Simulation summary

Sc5Ge3 (space group No. 140); r2SCAN meta-GGA; Curie–Weiss temperature 65 K
Y6Mg23C (space group No. 225); r2SCAN meta-GGA; ΔH_f -0.12 eV atom⁻¹
La2Pd6AlB (space group R-3m); r2SCAN meta-GGA; density of states at the Fermi level 0.35 per eV per atom
BaYNiO4 (space group I4mm); r²SCAN+U; ⟨q_Bader⟩(Ba) 1.53 e; ⟨q_Bader⟩(Y) 2.22 e; ⟨q_Bader⟩(Ni) 1.38 e; ⟨q_Bader⟩(O) -1.28 e
Pr3ReO8 (space group P21/c); r2SCAN meta-GGA; modulus of rigidity 57.4 GPa; elastic modulus (E) 152 GPa; Poisson ratio (ν) 0.32; volumetric mass density 7.46 g/cc; bulk modulus B 137 GPa; A_U 0.52
Sc3ZrSn2 (space group No. 115); r2SCAN meta-GGA; minimum Sc–Sn interatomic distance 3.00 angstrom; minimum Sc–Zr interatomic distance 3.01 angstrom
CaNiRhGe2 (space group No. 119); r2SCAN meta-GGA; magnetic moment at the Ni site 0.24 μ_B; magnetic moment at the Rh site 0.10 μ_B
CaAuIn4 (space group No. 51); r2SCAN meta-GGA; reflectance at a wavelength of 450 nm 72 %; reflectance at a wavelength of 550 nm 72 %; reflectance at a wavelength of 633 nm 69 %; reflectance at a wavelength of 650 nm 69 %
ScTa2C2 (space group No. 15); r2SCAN meta-GGA; atomic volume 13.6 Å³/atom
Ti4WIr (space group No. 164); r2SCAN meta-GGA; reflectance at a wavelength of 450 nm 56 %; reflectance at a wavelength of 550 nm 56 %; reflectance at a wavelength of 633 nm 60 %; reflectance at a wavelength of 650 nm 59 %
YTiO3F (space group No. 12); r2SCAN meta-GGA; hole eff. mass (b direction) 1.8 mₑ; hole effective mass along [100] 5.3 mₑ
LaNiPO (space group No. 129); r2SCAN meta-GGA; La 5d PDOS per atom integrated over occupied states 1.4; barycentre of the filled part of the La 5d band referenced to the Fermi energy -4.14 eV; La 4f PDOS per atom integrated over occupied states 0.2; barycentre of the filled part of the La 4f band referenced to the Fermi energy -3.29 eV; Ni 3d PDOS per atom integrated over occupied states 8.8; barycentre of the filled part of the Ni 3d band referenced to the Fermi energy -2.54 eV
Ba2Ca3InAl5 (space group No. 187); r2SCAN meta-GGA; bulk elastic modulus 37 GPa
Y4CuGa12 (space group No. 229); r2SCAN meta-GGA; Y-site V_zz 4.41 ×10²¹ V/m²; EFG asymmetry (Y) 0.00; Cu-site V_zz 0.00 ×10²¹ V/m²
Y2AgSe (space group Cmcm); r2SCAN meta-GGA; Ag–Ag nearest-neighbor distance 2.87 angstrom; minimum Y–Se interatomic distance 2.88 angstrom
TaNbNiP (space group P21/m); r2SCAN meta-GGA; density of states at the Fermi level 0.48 per eV per atom